crystal, symmetry, system, observed, functional, remark, result
Al4In2Te3Se3, -, sheet, -, r2SCAN, doubtful, electron affinity 3.58 eV
rock-salt SSr, Fm-3m, "(001)-oriented surface, 9.0-Å-thick slab", -, PET-OMAD-S (machine-learned potential), -, surface energy σ 0.43 J/m^2
AgNaSc2SeTe3, P4/mmm, -, -, PBE, doubtful: the cell and its end members may not have kept one structure, energy relative to the composition-weighted average of NaAgSc2Te4 and NaAgSc2Se4 in their P4/mmm forms 14.49 meV per atom
AlCoCu2, P4mm, "Au-for-Cu substitution (next to 2 Al, 4 Co and 8 Cu), 1-in-16 replacement", -, PET-OMat-S (machine-learned potential), -, energy of substitution 0.12 eV
AlAsGaN, P3m1, "(11-20)-oriented surface, 3.6-Å-thick slab", -, PBEsol, doubtful: it includes the strain energy of another functional's geometry, surface energy σ 0.25 J/m^2
Ir2NiPtSi4, Pm, "neutral Ir monovacancy (site 2 of 2), supercell of 32 atoms", -, PBE, -, average outward relaxation of the first-neighbor shell around the defect -0.054 Å; maximum atomic displacement in the host lattice 0.125 Å
GaO6Sc3, R3, -, -, PBE, -, mass density 4.343 g/cc; avg. NN distance r_NN 2.029 Å; lattice parameter along the a axis 5.297 Å; c-axis lattice parameter 14.19 Å; average nearest-neighbor distance around Sc (CN = 6) 2.141 Å
MoNbS4, P-6m2, "N-for-S substitution (next to 3 Nb), 1-in-16 replacement", -, PBE, "doubtful: the average over energy may be far from the value at the Fermi level itself, and can even change the other way", density of states within about 0.4 eV of the Fermi energy 0.347 states/eV per atom
Ge7Si3, R3m, "neutral antisite Ge on the Si sublattice (site 3 of 3), 40-atom cell, Si-rich growth conditions", -, vdW-DF2, doubtful: it includes the strain energy of another functional's geometry, formation enthalpy -0.04 eV
GaIn2O6Sc, R3, -, -, SevenNet-0 (machine-learned potential), -, elastic stiffness c44 44.84 GPa; highest zone-center phonon frequency of the computed cell 568.8 cm-1; ν (Hill average) 0.302; polycrystalline longitudinal sound velocity 5.856 km s⁻¹; polycrystalline transverse sound velocity 3.118 km s⁻¹; θ_D^el 444.1 K
GeN4Si2, P21/m, "(010)-oriented surface, 5.9-Å-thick slab", -, HSE06@PBE, -, VBM depth below vacuum 7.07 eV
CrB-type NbB, Cmcm, "(001) surface, 4.8 Å film", NbB (Cmcm): work function 3.58 eV (extrapolated to 0 K from linear high-temperature dependence), PBE, -, E_vac − E_F 3.68 eV
chalcopyrite-type GeP2Zn, -, "neutral P monovacancy, supercell of 32 atoms", undoped GeP2Zn (I-42d): band gap 2.2 eV, LAK, -, theoretical max. energy gap near E_F 0.810 eV; theoretical HOMO-LUMO gap 0.115 eV
O4SnZr, P21/c, -, -, PBEsol, -, mass density 6.649 g/cc; avg. NN distance r_NN 2.072 Å; lattice parameter along the a axis 5.171 Å; lattice constant b 5.141 Å; c-axis lattice parameter 5.152 Å; lattice angle β of the conventional cell 92.53 deg
MgO, Fm-3m, "(110) surface, 10.4 Å film", "MgO (Fm-3m): surface energy 1.2 J/m² (single crystal, solid-vapour)", SevenNet-l3i5 (machine-learned potential), -, surface energy σ 2.08 J/m^2
A-type Lu2O3, P-3m1, "(0001) surface, 17.2 Å film", -, WC, -, VBM depth below vacuum 6.42 eV
CdSeTeZn, R3m, "(11-20)-oriented surface, 6.5-Å-thick slab", -, r2SCAN, -, avg. NN distance r_NN 2.509 Å; film thickness measured between the outermost atomic centers 4.673 Å; shortest interatomic distance d_min 2.377 Å
TiTaC, R3m, -, -, PET-OMat-S (machine-learned potential), -, lowest q = 0 optical phonon frequency ν_opt (minus sign if imaginary) 202.2 cm-1
STeW, R3m, "2D sheet, N = 3 layers", -, BLYP, doubtful, E_vac − E_F 5.47 eV
PtSSe, P-3m1, "vanadium-for-Pt substitution, 1-in-8 replacement", -, LDA, -, density of states within about 0.4 eV of the Fermi energy 0.293 states/eV per atom; near-E_F spin polarization 25.40 %; M_tot per cell 1.461 μB; largest local spin magnetic moment μ_spin 1.323 μB
SSeZn2, Cm, "(010)-oriented surface, 3.9-Å-thick slab", -, PBE, -, electron affinity 2.60 eV
HfS2Te2Zr, Pm, "2D sheet, 1-layer slab", -, optB88-vdW, -, E_f -1.27 eV/atom
MnP-type PtGe, Pnma, "(010) surface, 3.7 Å film", -, PBEsol, -, E_vac − E_F 4.97 eV
HfMoN2, P-6m2, "(11-20)-oriented surface, 7.3-Å-thick slab", -, revPBE, -, E_vac − E_F 3.54 eV